amorphous SiO2 with 4.1 OH per nm², loss peak (mostly the O-H stretch of hydrogen-bonded OH bonded to Si; the lower in wavenumber of 2 such) in the infrared difference spectrum (after less before, reacting groups only, field normal to the surface, 20 cm-1 line width) of the step O-H* + SiMe3Cl → O-SiMe3* + HCl, 1.5 nm² cell by r2SCAN+rVV10 (remark: such values missed their lab check in r2SCAN+rVV10; one small patch, and a learned potential made the glass; the product may have lower forms) -> harmonic frequency 3512 cm-1